amorphous Ga-Zn-O with Ga:Zn = 1:2, O atom (neighbours Zn at 1.95 Å (which has 4 O), Zn at 1.98 Å (3 O), Ga at 2.00 Å (4 O), Zn at 2.10 Å (4 O); 2.28 Å from the defect) at an O vacancy (charge 0; the missing O was bonded to 2 Ga and 2 Zn; nearest metals Ga at 1.5 Å, Zn at 1.5 Å, Ga at 1.9 Å, Zn at 2.9 Å and Ga at 3.5 Å) / DFT (r2SCAN) (remark: not checked against measurements; a learned potential made the glass; with the core hole its sign may differ) / initial-state O 1s binding energy relative to the average for oxygen in the defect-free film: -0.21 eV / ΔEB(O 1s, initial state) with respect to the same site in the defect-free cell: 0.18 eV
a-InGaZnO (In:Ga:Zn = 10:1:1), O atom (bonded to 3 In; 3.18 Å from the defect) at an O vacancy (charge +2; the missing O was bonded to 4 In; nearest metals In at 2.2 Å, In at 2.4 Å, In at 2.7 Å, In at 2.8 Å and In at 3.5 Å) / DFT (r2SCAN) (remark: not checked against measurements; a learned potential made the glass; without the cell's charged background, about 0.2 eV higher per unit of positive charge; with the core hole its sign may differ) / initial-state O 1s binding energy relative to the average for oxygen in the defect-free film: 0.20 eV / ΔEB(O 1s, initial state) with respect to the same site in the defect-free cell: 0.49 eV
amorphous In-Zn oxide (In:Zn = 1:3), O atom (bonded to 1 In and 3 Zn; 2.73 Å from the defect) at interstitial H (charge +1; as a hydroxyl; nearest metals Zn at 2.4 Å, Zn at 2.4 Å, Zn at 2.6 Å, In at 2.6 Å and In at 2.9 Å) / DFT (r2SCAN) (remark: not checked against measurements; a learned potential made the glass; without the cell's charged background, about 0.2 eV higher per unit of positive charge; with the core hole its sign may differ) / initial-state O 1s binding energy relative to the average for oxygen in the defect-free film: 0.38 eV / ΔEB(O 1s, initial state) with respect to the same site in the defect-free cell: 0.04 eV
amorphous Ga-Zn-O with Ga:Zn = 1:1, O atom (bonded to 1 Ga and 3 Zn; to 1 Ga and 2 Zn without the defect; 2.76 Å from the defect) at an O vacancy with one H 3.9 Å away (charge -1; as H on metal; the missing O was bonded to 3 Ga; the metals nearest to the vacant site are Ga at 1.3 Å, Ga at 1.5 Å, Zn at 1.8 Å, Zn at 3.2 Å and Zn at 3.3 Å) / DFT (r2SCAN) (remark: not checked against measurements; a learned potential made the glass; metals trap two of the electrons; without the cell's charged background, about 0.2 eV higher per unit of positive charge; with the core hole its sign may differ) / initial-state O 1s binding energy relative to the average for oxygen in the defect-free film: -0.16 eV / ΔEB(O 1s, initial state) with respect to the same site in the defect-free cell: -0.30 eV
amorphous In-Ga-O with In:Ga = 1:5, O atom (bonded to 1 In and 2 Ga; 3.38 Å from the defect) at an O vacancy holding two H (charge +2; as one H on metal and a hydroxyl; the missing O was bonded to 1 In and 2 Ga; nearest metals Ga at 1.8 Å, Ga at 1.9 Å, In at 2.3 Å, Ga at 3.1 Å and Ga at 3.3 Å) / DFT (r2SCAN) (remark: not checked against measurements; a learned potential made the glass; without the cell's charged background, about 0.2 eV higher per unit of positive charge; with the core hole its sign may differ) / initial-state O 1s binding energy relative to the average for oxygen in the defect-free film: 0.29 eV / ΔEB(O 1s, initial state) with respect to the same site in the defect-free cell: 0.09 eV
amorphous In-Zn-O with In:Zn = 2:1, O atom (bonded to 3 In; 3.58 Å from the defect) at an O vacancy (charge +2; the missing O was bonded to 3 In and 1 Zn; nearest metals In at 2.0 Å, Zn at 2.4 Å, In at 2.5 Å, In at 2.6 Å and Zn at 3.2 Å) / DFT (r2SCAN) (remark: not checked against measurements; a learned potential made the glass; without the cell's charged background, about 0.2 eV higher per unit of positive charge; with the core hole its sign may differ) / initial-state O 1s binding energy relative to the average for oxygen in the defect-free film: 0.30 eV / ΔEB(O 1s, initial state) with respect to the same site in the defect-free cell: 0.21 eV
a-InGaZnO (In:Ga:Zn = 2:3:1), O atom (bonded to 2 In and 1 Ga; 3.42 Å from the defect) at interstitial H (charge -1; as a hydroxyl; nearest metals Ga at 2.4 Å, Ga at 2.8 Å, Zn at 2.8 Å, In at 2.9 Å and In at 3.1 Å) / DFT (r2SCAN) (remark: not checked against measurements; a learned potential made the glass; it may ionize in a larger cell; metals trap two of the electrons, and in HSE06 such forms are almost never as stable as charge +1; includes a lasting rearrangement of the glass; without the cell's charged background, about 0.2 eV higher per unit of positive charge; with the core hole its sign may differ) / initial-state O 1s binding energy relative to the average for oxygen in the defect-free film: -0.23 eV / ΔEB(O 1s, initial state) with respect to the same site in the defect-free cell: 0.13 eV
a-InGaZnO (In:Ga:Zn = 5:1:3), O atom (bonded to 2 In and 1 Zn; 3.02 Å from the defect) at an O vacancy holding two H (charge +2; as one H on metal and a hydroxyl; the missing O was bonded to 2 In, 1 Ga and 1 Zn; nearest metals In at 2.2 Å, Zn at 2.2 Å, In at 2.3 Å, Ga at 2.3 Å and In at 3.4 Å) / DFT (r2SCAN) (remark: not checked against measurements; a learned potential made the glass; without the cell's charged background, about 0.2 eV higher per unit of positive charge; with the core hole its sign may differ) / initial-state O 1s binding energy relative to the average for oxygen in the defect-free film: -0.27 eV / ΔEB(O 1s, initial state) with respect to the same site in the defect-free cell: 0.18 eV
a-InGaZnO (In:Ga:Zn = 4:1:1), O atom (bonded to 3 In and 1 Ga; 3.65 Å from the defect) at an O vacancy with one H 3.7 Å away (charge -1; as H on metal; the missing O was bonded to 4 In; the metals nearest to the vacant site are Ga at 1.7 Å, In at 1.7 Å, In at 1.8 Å, In at 3.2 Å and Zn at 3.6 Å) / DFT (r2SCAN) (remark: not checked against measurements; a learned potential made the glass; it may ionize in a larger cell; metals trap two of the electrons, and in HSE06 such forms are almost never as stable as charge +1; without the cell's charged background, about 0.2 eV higher per unit of positive charge; with the core hole its sign may differ) / initial-state O 1s binding energy relative to the average for oxygen in the defect-free film: -0.19 eV / ΔEB(O 1s, initial state) with respect to the same site in the defect-free cell: -0.19 eV
amorphous In-Zn-O with In:Zn = 1:2, O atom (bonded to 4 Zn; 2.00 Å from the defect) at interstitial H (charge -1; as a hydroxyl; nearest metals Zn at 2.2 Å, In at 2.5 Å, Zn at 2.5 Å, Zn at 2.6 Å and Zn at 2.7 Å) / DFT (r2SCAN) (remark: not checked against measurements; a learned potential made the glass; it may ionize in a larger cell; metals trap two of the electrons, and in HSE06 such forms are almost never as stable as charge +1; includes a lasting rearrangement of the glass; without the cell's charged background, about 0.2 eV higher per unit of positive charge; with the core hole its sign may differ) / initial-state O 1s binding energy relative to the average for oxygen in the defect-free film: -0.17 eV / ΔEB(O 1s, initial state) with respect to the same site in the defect-free cell: 0.01 eV
amorphous In-Zn-O with In:Zn = 1:5, O atom (bonded to 4 Zn; 3.98 Å from the defect) at interstitial H (charge -1; as H on metal; nearest metals Zn at 1.7 Å, Zn at 1.8 Å, Zn at 2.2 Å, Zn at 2.7 Å and Zn at 2.7 Å) / DFT (r2SCAN) (remark: not checked against measurements; a learned potential made the glass; usually not the lowest form at this charge; without the cell's charged background, about 0.2 eV higher per unit of positive charge; with the core hole its sign may differ) / initial-state O 1s binding energy relative to the average for oxygen in the defect-free film: 0.04 eV / ΔEB(O 1s, initial state) with respect to the same site in the defect-free cell: -0.05 eV
glassy InGaZnO4, O atom (bonded to 1 In, 1 Ga and 1 Zn; 2.87 Å from the defect) at an O vacancy with one H 3.5 Å away (charge -1; as H on metal; the missing O was bonded to 3 In and 1 Ga; the metals nearest to the vacant site are In at 1.6 Å, In at 1.8 Å, In at 2.2 Å, Zn at 3.5 Å and Ga at 3.6 Å) / DFT (r2SCAN) (remark: not checked against measurements; a learned potential made the glass; metals trap two of the electrons, and in HSE06 such forms are almost never as stable as charge +1; without the cell's charged background, about 0.2 eV higher per unit of positive charge; with the core hole its sign may differ) / initial-state O 1s binding energy relative to the average for oxygen in the defect-free film: -0.13 eV / ΔEB(O 1s, initial state) with respect to the same site in the defect-free cell: 0.25 eV